First-principles data

When a slab model of the (0001) surface of HfTa2Nb2 (slab thickness of about 10 Å, indexed in the ordered cell, Ta atoms nearest the surface replaced with Ti) is calculated with LDA+SOC (remark: doubtful), the work function is 3.81 eV.
When the (001) surface of VNbO4 (I41/a) (12.6 Å film) is calculated with GGA-PBEsol, the max. atomic spin moment ms is 1.578 μB.
When hexagonal Ti4C3Sb (#194) is calculated with PET-MAD-S 1.6 (machine-learned potential), the C44 is 97.69 GPa and the ν_VRH is 0.248.
We ran r2SCAN meta-GGA on a (110)-oriented orthorhombic Ti3FeN surface (#63) (11.4 Å thin film) and found that its work function is 3.09 eV.
We ran r2SCAN meta-GGA on trigonal Cs3RbK2Sb2 (#156) and found that its Voigt–Reuss–Hill shear modulus is 6.13 GPa, its Young's modulus E in the Hill approximation is 15.55 GPa, its C11 is 21.50 GPa, its C12 is 8.21 GPa and its C13 is 5.08 GPa.
We ran r2SCAN+D3(BJ)+SOC on orthorhombic KNaPdS2 (#36) and found that its electron effective mass m* is 0.75 m₀.
When a Pd substitutional on Rh (Pd_Rh) (site 1 of 3) in tetragonal Sr2Rh4AgSb3 (#115) (1 in every 16 substituted) is calculated with HSE06 hybrid DFT, the DOS within ~0.4 eV of EF is 0.520 states/eV per atom.
When cubic CsBaIrH6 (#216) is calculated with vdW-DF, the electron effective mass m* is 1.17 m₀.
When a (001)-oriented orthorhombic Ir2Ni surface (#62) (11.8 Å thin film) is calculated with DFT-LDA (remark: doubtful: it includes the strain energy of another functional's geometry), the γ_surf is 3.31 J m-2.
We ran v2-sregTM on the (100) surface of Cd4FeOSe4 (I-4) (18.1 Å film) and found that its net magnetization is 0.40 μB per atom.
We ran HSE06 hybrid DFT on a (110)-oriented orthorhombic Sr2OTe surface (#63) (8.1 Å thin film) and found that its theoretical bandgap is 2.92 eV.
We ran HSE06 hybrid DFT on a neutral Ga vacancy (V_Ga) in rhombohedral Mg2In3GaO8 (#166) (56 atoms per supercell) and found that its theoretical largest energy gap near the Fermi level is 2.776 eV, its theoretical E_gap (HOMO-LUMO) is 0.323 eV, its total magnetization of the cell is 3 μB and its max. atomic spin moment ms is 0.433 μB.
We ran rVV10 on a neutral vanadium vacancy (Vac_V) in hexagonal vanadium monosulfide (#187) (supercell size: 36 atoms, chemical potential limit: S-rich) (remark: doubtful: it includes the strain energy of another functional's geometry) and found that its defect formation enthalpy ΔHf is -1.43 eV.
We ran r2SCAN+D3(BJ) on a sheet of TaWS4 (Pmmn) (3 layers) and found that its work function is 6.04 eV.
We ran DFT-LDA on Pt substituting for Ir (6-fold site) in Ir3Ni5Si8 (Cm) (1 in 6) and found that its DOS within ~0.4 eV of EF is 0.255 states/eV per atom.
When a (001)-oriented monoclinic TaW4Mo surface (#11) (15.5 Å thin film) is calculated with HSE06 hybrid DFT, the theoretical bandgap is 0.00 eV.